Calculated properties

We ran HSE06 ΔSCF on r2SCAN+rVV10 geometries on a surface N atom (bonded to 2 H and Si, and to Hf of the adsorbate; 0.2 Å above the adsorbate-free surface's top heavy atom) beside the adsorbed product of the step N-H* + Hf(OtBu)4 → N-Hf(OtBu)3* + tBuOH on (0001) surface of β-Si3N4 with NH2 and NH coverages of 6.0 and 6.0 nm⁻² (coverage 0.67 per nm²) (remark: its lab check passed, but had no case like this; the product may have lower forms) and found that its N 1s core ionization energy (relative to the vacuum level of the surface with no adsorbate, calibrated using one experimental peak) is 402.67 eV and its N 1s core-level shift with respect to the substrate line is 2.23 eV.

When an N atom (in a molecule with no bond to the surface; bonded to 3 C; accepting an H bond from O) of intact adsorbed NMe3 on α-cristobalite SiO2(101) with 4.9 Q³ silanols/nm² (coverage 0.61 per nm²) is calculated with r2SCAN ΔSCF on r2SCAN+rVV10 geometries (remark: its lab check passed, but had no case like this), the N 1s core ionization energy (relative to the vacuum level of the surface with no adsorbate, calibrated using one experimental peak) is 405.62 eV.

When an N atom (bonded to 2 C and Hf; one of 2 alike) of intact adsorbed Hf(NMe2)4 on amorphous HfO2 surface at a coverage of 6.7 OH per nm² (coverage 0.84 per nm²) is calculated with HSE06 ΔSCF on r2SCAN+rVV10 geometries (remark: its lab check passed, but had no case like this; one small patch, and a learned potential made the glass; at best metastable, as a reacted form is lower; a bond of the surface opens), the N 1s core ionization energy (relative to the vacuum level of the surface with no adsorbate, calibrated using one experimental peak) is 402.25 eV.